{"formula": "clean Si(001)-2×1, strained by −3.0% in its plane", "case": "reaction Sb (adatom) + Si (top layer) → Sb (top layer) + Si (adatom) (incorporation of an adatom), 2.22 nm² supercell", "xc": "HSE06-D3(BJ)//r2SCAN+rVV10", "remark": "not checked against measurements", "incorporation energy (negative if favourable) [eV]": -0.33}
{"formula": "clean AlN (11-20) facet", "case": "reaction Ge (adatom) + Al (top layer) → Ge (top layer) + Al (adatom) (incorporation of an adatom), 1.07 nm² surface cell", "xc": "r2SCAN+rVV10", "remark": "not checked against measurements", "energy of incorporation, negative when favorable [eV]": 1.18}
{"formula": "clean Si(001)-2×1 with +1.5% in-plane biaxial strain", "case": "reaction Ge (adatom) + Si (top layer) → Ge (top layer) + Si (adatom) (incorporation of an adatom), 2.44 nm² surface cell", "xc": "RPBE//r2SCAN+rVV10", "remark": "not checked against measurements", "energy of incorporation, negative when favorable [eV]": 0.06}
{"formula": "clean Si(001)-2×1, strained by +3.0% in its plane", "case": "reaction As (adatom) + Si (top layer) → As (top layer) + Si (adatom) (incorporation of an adatom), 2.51 nm² cell", "xc": "HSE06-D3(BJ)//r2SCAN+rVV10", "remark": "not checked against measurements; a bare dimer is flat rather than buckled in some state; on this stretched face a flat dimer may be lower", "energy of incorporation, negative when favorable [eV]": -0.30}